Bi2Te3 [R3m], sheet, 1 layer; HLE17; effective mass of electrons: 0.13 m_0
InGa3PAs3 [P1, no. 1], (010)-oriented surface, thickness t = 6.0 Å; PBEsol; surface energy per unit area: 0.69 J m-2
3R-tungsten disulfide [R3m, no. 160], ultrathin sheet, 1 monolayer; r2SCAN+rVV10; electron affinity: 3.98 eV
Ti4GeSb7 [Pm, no. 6], neutral Ti vacancy (site 4 of 4), supercell of 24 atoms; r²SCAN; N(E) within ~0.4 eV of EF: 0.462 states/eV per atom